Task: estimate the HSE06 ΔSCF result for an N atom (bonded to 4 Ga at 1.92 to 1.97 Å; 3.2 Å from the defect's centre; 6.0 Å into the GaN from the interface at the N face (000-1) of GaN) at an N vacancy (charge +1; 6.0 Å into the GaN from the interface at the N face (000-1) of GaN) in a stack of Si3N4 on the polar faces of GaN (remark: atoms' shifts narrowly missed their lab check; one small model of the interface).
Answer: core-level N 1s binding-energy shift (relative to the same atom without the defect) 0.44 eV

Task: estimate the r²SCAN ΔSCF on r²SCAN+rVV10 geometries result for an N atom (in C8H25HfN4; bonded to H, 2 C and Hf; donating an H bond to N) of reacted Hf(NMe2)4 (turned into C8H25HfN4 (with H from the slab, on F)) on GaN(10-10), with one F on each top Ga and one H on each top N (coverage 1.01 per nm²) (remark: not checked against measurements; other products may be lower).
Answer: core-level N 1s binding-energy shift (relative to N bonded to 2 C and Hf in gaseous Hf(NMe2)4) 2.44 eV, initial-state part of the N 1s shift (relative to N bonded to 2 C and Hf in gaseous Hf(NMe2)4) 3.00 eV and final-state (screening) part of the N 1s shift (relative to N bonded to 2 C and Hf in gaseous Hf(NMe2)4) -0.56 eV

Q: What does PBEsol ΔSCF on r²SCAN geometries give for C on B's site next to Si on B's site in h-BN (P63/mmc) (at the measured lattice, charge 0, atom: N with 1 C at 1.33 Å, 1 B at 1.47 Å and 1 Si at 1.82 Å, 1.3 Å from the defect) (remark: such values missed their lab check)?
A: The core-level N 1s binding-energy shift (relative to the perfect crystal) is 0.61 eV.

Task: estimate the HSE06 ΔSCF result for an N atom (bonded to 2 Si at 1.60 to 1.64 Å with an angle of 131°; 1.8 Å from the defect's centre; 3.7 Å into the amorphous Si3N4 from the interface at the N face (000-1) of Al0.25Ga0.75N) at an N vacancy (charge -1; 2.3 Å into the amorphous Si3N4 from the interface at the N face (000-1) of Al0.25Ga0.75N) in a stack of Si3N4/Al0.25Ga0.75N (polar faces) (remark: atoms' shifts narrowly missed their lab check; one small model of the interface; includes a wider rearrangement of the stack; a bond of the stack has broken; a lower structure may be missing).
Answer: core-level N 1s binding-energy shift (relative to the same atom without the defect) -1.42 eV

Task: estimate the HSE06 ΔSCF on r²SCAN+rVV10 geometries result for an N atom (bonded to N) of intact adsorbed N2O on fluorinated monoclinic HfO2(001), with 7.6 bridging F per nm² (coverage 0.95 per nm²) (remark: not checked against measurements; one of several forms of this termination; the surface is metastable, as it has a lower form; less sure, as electrons probably drifted into a level that the hole pulls down).
Answer: core-level N 1s binding-energy shift (relative to N bonded to N in gaseous N2O) -0.21 eV

Task: estimate the HSE06 ΔSCF on r²SCAN+rVV10 geometries result for an N atom (in C2H6N; bonded to 2 C, and to Ga and In of the surface) of the adsorbed product of the step Hf(NMe2)3* → Hf(NMe2)2* + NMe2* (earlier: Hf(NMe2)4 dissociates at its bond to NMe2) on bare, unpassivated amorphous InGaZnO4 (at a coverage of 0.86/nm²) (remark: not checked against measurements; one small patch, and a learned potential made the glass; the product may have lower forms).
Answer: core-level N 1s binding-energy shift (relative to N bonded to 2 C and Hf in gaseous Hf(NMe2)4) 2.09 eV

Q: What does r²SCAN ΔSCF on HSE06 geometries give for an N atom (bonded to 4 Ga at 1.91 to 1.99 Å; 2.1 Å from the defect's centre; 1.5 Å into the GaN from the interface at the Ga face (0001) of GaN) at a Ga dangling bond (backed by three N) with added O (charge -1; 0.2 Å into the GaN from the interface at the Ga face (0001) of GaN) in a stack of SiO2/GaN (polar faces) (remark: atoms' shifts narrowly missed their lab check; one small model of the interface)?
A: The core-level N 1s binding-energy shift (relative to the mean line inside the GaN without the defect) is -0.75 eV.

Task: estimate the HSE06 ΔSCF result for an N atom (bonded to 1 Al at 1.90 Å and 3 Ga at 1.95 to 2.00 Å; 3.1 Å from the defect's centre; 1.6 Å into the Al0.25Ga0.75N from the interface at the N face (000-1) of GaN) at an N vacancy (charge 0; spin moment 1 μB; 1.6 Å into the Al0.25Ga0.75N from the interface at the N face (000-1) of GaN) in a stack of fully strained Al0.25Ga0.75N on (0001) GaN (remark: atoms' shifts narrowly missed their lab check; one small model of the interface; the alloy is an ordered stand-in; the mean of any spin-split line; includes this model's interface dipole).
Answer: core-level N 1s binding-energy shift (relative to the mean line inside the GaN without the defect) -0.14 eV

Q: What does r²SCAN ΔSCF on r²SCAN+rVV10 geometries give for an N atom (bonded to 2 C and Hf) of intact adsorbed HfCp(NMe2)3 on clean Rh(111) (at a coverage of 1.01/nm²) (remark: not checked against measurements; partly dissociated, with a bond stretched by over 18%; the hole is probably overscreened in this small cell; a charge-transfer final state, so the main line may lie higher)?
A: The core-level N 1s binding-energy shift (relative to N bonded to 2 C and Hf in gaseous HfCp(NMe2)3, a mean over 3 such atoms, after adding the adsorbate-free surface's work function) is 0.35 eV and the final-state (screening) part of the N 1s shift (relative to N bonded to 2 C and Hf in gaseous HfCp(NMe2)3, a mean over 3 such atoms, after adding the adsorbate-free surface's work function) is -1.58 eV.

Q: What does HSE06 ΔSCF on r²SCAN+rVV10 geometries give for an N atom (in a molecule with no bond to the surface; bonded to 2 C and Zr; accepting an H bond from N; one of 4 alike) of intact adsorbed Zr(NMe2)4 on β-Si3N4(0001) with 6.0 NH2 and 6.0 NH per nm² (coverage 0.67 per nm²) (remark: not checked against measurements)?
A: The core-level N 1s binding-energy shift (relative to N bonded to 2 C and Zr in gaseous Zr(NMe2)4) is -0.68 eV.

Q: What does PBEsol ΔSCF on r²SCAN+rVV10 geometries give for an N atom (in C11H24HfN3; bonded to H, 2 C and Hf) of reacted HfCp(NMe2)3 (turned into C11H24HfN3 (with H from the slab, on O)) on hydroxylated anatase TiO2(001) at a terminal OH coverage of 4.7 nm⁻² (at a coverage of 0.78/nm²) (remark: not checked against measurements; the real surface's full reconstruction is left out; other products may be lower)?
A: The core-level N 1s binding-energy shift (relative to N bonded to 2 C and Hf in gaseous HfCp(NMe2)3, a mean over 3 such atoms) is 2.02 eV.

Task: estimate the PBEsol ΔSCF on r²SCAN+rVV10 geometries result for an N atom (in C2H6N; bonded to 2 C, and to Si of the surface) of reacted Sn(NMe2)4 (split into C6H18N3Sn (on Ni and Si) and C2H6N (on Si)) on bare NiSi(010), in the setting Pnma, whose b is the shortest axis (coverage 0.44 per nm²) (remark: not checked against measurements; the thin slab distorts; the surface is metastable, as it has a lower form; other products may be lower).
Answer: core-level N 1s binding-energy shift (relative to N bonded to 2 C and Sn in gaseous Sn(NMe2)4, after adding the adsorbate-free surface's work function) -0.41 eV

Q: What does r²SCAN ΔSCF on r²SCAN+rVV10 geometries give for an N atom (in C4H12N2Sn; bonded to 2 C and Sn) of reacted Sn(NMe2)4 (split into C4H12N2Sn (on Al and N), C2H6N (on Al and N) and C2H6N (on Al)) on bare (10-10) face of AlN (at a coverage of 0.59/nm²) (remark: not checked against measurements; other products may be lower)?
A: The core-level N 1s binding-energy shift (relative to N bonded to 2 C and Sn in gaseous Sn(NMe2)4) is -1.36 eV, the initial-state part of the N 1s shift (relative to N bonded to 2 C and Sn in gaseous Sn(NMe2)4) is -0.37 eV and the final-state (screening) part of the N 1s shift (relative to N bonded to 2 C and Sn in gaseous Sn(NMe2)4) is -0.99 eV.

Task: estimate the r²SCAN ΔSCF on r²SCAN+rVV10 geometries result for an N atom (in NO2; bonded to 2 O) of reacted HNO3 (split into NO2 (on Cu) and OH (on Cu)) on bare Cu(111) (coverage 1.14 per nm²) (remark: not checked against measurements; other products may be lower).
Answer: core-level N 1s binding-energy shift (relative to N bonded to 3 O in gaseous HNO3, after adding the adsorbate-free surface's work function) -8.97 eV, initial-state part of the N 1s shift (relative to N bonded to 3 O in gaseous HNO3, after adding the adsorbate-free surface's work function) -3.94 eV and final-state (screening) part of the N 1s shift (relative to N bonded to 3 O in gaseous HNO3, after adding the adsorbate-free surface's work function) -5.03 eV

Task: estimate the PBEsol ΔSCF on r²SCAN+rVV10 geometries result for an N atom (in a molecule with no bond to the surface; bonded to H and 2 C; accepting an H bond from O, donating an H bond to O) of intact adsorbed HNMe2 on Si(100)-(2×1) with one OH and one H coadsorbed on each dimer in a non-alternating arrangement along the row (at a coverage of 0.85/nm²) (remark: not checked against measurements; the surface is metastable, as it has a lower form).
Answer: core-level N 1s binding-energy shift (relative to N bonded to H and 2 C in gaseous HNMe2) -0.66 eV

Q: What does PBEsol ΔSCF on r²SCAN+rVV10 geometries give for an N atom (bonded to H, C and Si; accepting an H bond from O, donating an H bond to O) of intact adsorbed SiH2(NHtBu)2 on dehydrated a-SiO2 (strained, exposed Si sites, 1.4 free OH nm⁻²) (at a coverage of 0.69/nm²) (remark: not checked against measurements; one small patch, and a learned potential made the glass; the surface is metastable, as it has a lower form)?
A: The core-level N 1s binding-energy shift (relative to N bonded to H, C and Si in gaseous SiH2(NHtBu)2) is 1.15 eV.